Calculated properties

amorphous Si3N4 with 4.3 NH2 and 4.3 NH per nm², etch step (*N)2SiF2 + HF(g) + NH3(g) → (*N)SiF3 + *NH + NH3(g) (HF breaking the Si-N back bond, with NH3 as the proton's relay; once the site has reacted with 1 HF), at the Si that starts bonded to F at 1.59, F at 1.61, N at 1.73 and N at 1.75 Å, whose 1.75 Å bond breaks, 1.16 nm² cell; r2SCAN+rVV10 (remark: not checked against measurements; its edge-sharing tetrahedra may be unusually reactive; one patch of a glass that a learned potential made; one site of one small amorphous model; the surface is metastable, as it has a lower form); reaction energy (from the separated reactants to the separated products) -1.45 eV; reaction energy (from the separated reactants to the adsorbed products, before desorption) -1.89 eV; desorption energy of the gaseous product 0.44 eV
H⁻ production by DEA to gas-phase SnH₃(CF₃) with SnH₂(CF₃) as the neutral fragment; ωB97M-V//ωB97X-D3(BJ) (remark: not checked against measurements); thermochemical threshold energy at 0 K 2.46 eV